DFT results

Formula	Space group	System	Functional	Remark	Result
wurtzite boron phosphide	#186	[11-20] axis strained uniaxially by +2%	DFT-PBEsol	-	strain energy 5.489 meV atom⁻¹; σ (uniaxial, tension positive) 7.625 GPa
tetragonal W3Nb	#123	-	WC	doubtful: it includes the strain energy of another functional's geometry	energy relative to the Fm-3m phase 9.49 meV atom⁻¹
Mg2GeSiAs4	I-4	-	DD-r2SCANH	-	calculated minimum direct energy gap 2.089 eV
tetragonal AlTiW2	#131	-	DFT-r2SCAN	-	enthalpy of formation -0.14 eV per atom
tetragonal Sn2Ga2SrBa	#99	-	SevenNet-0 (machine-learned potential)	-	elastic stiffness coefficient c44 3.17 GPa; ν_VRH 0.432; polycrystalline longitudinal sound velocity 2.695 km s⁻¹; isotropic aggregate VS 0.935 km s⁻¹; elastic Debye temperature θD 100.9 K
trigonal Ge3Si5C8	#156	-	DFT-r2SCAN	-	conduction-band effective mass 0.39 m_e
LiHfPtAl	F-43m	-	evGW@r2SCAN	-	calculated bandgap energy 1.94 eV
tetragonal Y2SiMoO8	#82	+2.4% (001) biaxial strain	HISS+SOC	-	calculated minimum direct energy gap 4.458 eV